DFT results

- PrY7Ta24N48 in Cm: r²SCANh energy of formation -1.4 eV/atom
- Sb(SeO4)F3 in P212121: HSE06+D3 energy of formation -1.3 eV/atom
- BiScSe3 in P21/m: r²SCAN+rVV10 energy of formation -1.2 eV/atom
- Ca3Pt4ZnAl6 in Immm: r2SCAN energy of formation -0.9 eV/atom